formula & symmetry & system & method & remark & highest zone-center phonon frequency [cm-1] \\
\hline
GaAlNP & P3m1 & -2.4% uniaxial strain along [11-20] & LDA & without LO-TO splitting & 672 \\
Sr2AgO6I & Fm-3m & - & PBEsol & without LO-TO splitting & 618 \\
ordered Ba0.5Sr0.5Si2 & P-3m1 & - & PBE & without LO-TO splitting & 399 \\
La4N2O3 & Pnnm & - & PBE & without LO-TO splitting & 564 \\